Calculated properties

Crystal, Space group, Method, Result
Cs2UI4Cl2, C2/m, r2SCAN+U, electron mass (along a) 8.8 m_e; electron mass (along b) 18 m_e
Pd2Sn4Sb, R-3m, DFT-r2SCAN, interband ε2 (3 eV) 8.0; interband ε2 (5 eV) 6.1
LiMnNpS4, C2/c, r2SCAN shifted to the HSE06 gap, refractive index at 589 nm (at 3° from c) 1.86; refractive index at 589 nm (along b) 2.57; refractive index at 589 nm (nearly perpendicular to the bc plane) 2.56
Mg3Ga2Cl8, C2/m, r2SCAN+rVV10, electron mass (at 18° from the normal to the bc plane) 1.2 m_e; electron mass (at 18° from c) 2.2 m_e; electron mass (along b) 6.0 m_e
BaSnAsO, P6_3mc, r2SCAN+rVV10, wavelength (dip in reflectance) 440 nm; reflectance (dip in reflectance) 28 %
Pb(PF6)Br, P1, DFT-r2SCAN, electron mass (at 3° from [1−10]) 0.72 m_e; electron mass (at 4° from [110]) 1.1 m_e; electron mass (at 4° from the normal to the ab plane) 12 m_e
Fe2Pt, Immm, DFT-r2SCAN, log moment slope with log volume 0.39; hydrostatic bulk modulus 197 GPa
Ba4CuAu3, Pmm2, DFT-r2SCAN, interband ε2 (0.5 eV) 29; interband ε2 (0.75 eV) 24; interband ε2 (1 eV) 18; interband ε2 (1.25 eV) 19; interband ε2 (1.5 eV) 15; interband ε2 (2 eV) 7.1
C6H14AgClN2O4, P2_1/m, DFT-HSE06, theoretical least direct gap 6.12 eV; theoretical band gap with spin-orbit coupling 6.00 eV
GdPdP, P6_3/mmc, DFT-r2SCAN, mean Bader basin volume (Gd) 16.7 Å³; mean Bader basin volume (Pd) 19.9 Å³; mean Bader basin volume (P) 20.9 Å³
Pb3EuI8, R-3m, r2SCAN+rVV10, mean Bader charge (Pb) 1.00 e; mean Bader charge (Eu) 1.46 e; mean Bader charge (I) -0.56 e
Ag2MgAsSe4, I-4, r2SCAN+rVV10, permittivity at 633 nm (ε1) 6.5; permittivity at 633 nm (ε2) 7.2
Ta4Ru2N, Fd-3m, DFT-r2SCAN, states at the Fermi level per eV per atom of its element (Ta 5d) 0.26; states at the Fermi level per eV per atom of its element (Ru 4d) 0.32; states at the Fermi level per eV per atom of its element (N 2p) 0.030
Y2NpPuO8, P-1, r2SCAN+U, mean Bader basin volume (Y) 11.8 Å³; mean Bader basin volume (Np) 14.6 Å³; mean Bader basin volume (Pu) 14.3 Å³; mean Bader basin volume (O) 12.5 Å³
magnesium selenate, Cmcm, GW (G0W0@r2SCAN), theoretical band gap 6.87 eV
SrAg9Al2, I4_1/amd, DFT-r2SCAN, energy of formation -0.12 eV per atom